Calculated properties

TlSeS in C2, (221̄) facet / r²SCAN+rVV10 (remark: perhaps lowered by a distortion) / surface formation energy 0.33 J/m^2
SrHg₂In₂ in I4/mmm, (110) facet / r²SCAN / surface formation energy 0.60 J/m^2
Gd₇Ir₂Se₂ in Imm2, (010) facet / r²SCAN / surface formation energy 0.80 J/m^2
CsIn₅S₈ in C2/m, (001) facet / r²SCAN+rVV10 / surface formation energy 0.45 J/m^2
CuCo₄Se₈ in F4̄3m, (311) facet, spin polarization neglected / r²SCAN / surface formation energy 0.60 J/m^2
ScAuSi in P-6m2, (0001) surface / r²SCAN / surface formation energy 1.40 J/m^2
Hf3O in R-3c, (0001) surface / r²SCAN / surface formation energy 2.02 J/m^2
RbAg₂AsS₄ in I222, (001) facet / r²SCAN / surface formation energy 0.20 J/m^2
Gd₂Fe₁₇C₃ in R3̄m, (112̄0) facet / r²SCAN / surface formation energy 2.15 J/m^2
AgZnInSe3 in C2221, (201) surface / r²SCAN+rVV10 (remark: perhaps lowered by a distortion) / surface formation energy 0.52 J/m^2
LiNi₄O₅ in I4/m, (310) facet / r²SCAN / surface formation energy 1.04 J/m^2
CaSbO₂Cl in Cmcm, (010) facet / r²SCAN+rVV10 / surface formation energy 0.56 J/m^2
ordered HgTe₀.₈S₀.₂ in P3m1, (101̄0) facet / r²SCAN+rVV10 / surface formation energy 0.20 J/m^2
Sr2AgIn3 in Cm, (11-2) surface / r²SCAN (remark: perhaps lowered by a distortion) / surface formation energy 0.67 J/m^2
Mg2Zr5O12 in P-1, (10-4) surface / r²SCAN / surface formation energy 1.15 J/m^2
CaFe₂O₄ in Cmcm, (130) facet / r²SCAN / surface formation energy 0.83 J/m^2
Rh₂HfSi in Fm3̄m, (331) facet / r²SCAN (remark: perhaps lowered by a distortion) / surface formation energy 1.35 J/m^2
alpha-ZnCl₂, (312) facet / r²SCAN+rVV10 / surface formation energy 0.45 J/m^2
GeAs2Te4 in R-3m, (0001) surface / r²SCAN+D4 / surface formation energy 0.14 J/m^2
Zr4Al2S in C2/m, (20-3) surface / r²SCAN / surface formation energy 1.63 J/m^2
TiRu₆P₄ in P6̄m2, (303̄1) facet / r²SCAN / surface formation energy 2.06 J/m^2
CaLaGa3S7 in Cmm2, (201) surface / r²SCAN+rVV10 (remark: may be polar) / surface formation energy 0.68 J/m^2
Hf3ZnN in Cmcm, (011) surface / r²SCAN / surface formation energy 2.09 J/m^2
Cu2ZnSiSe3S in P1, (011) surface / r²SCAN+rVV10 / surface formation energy 0.59 J/m^2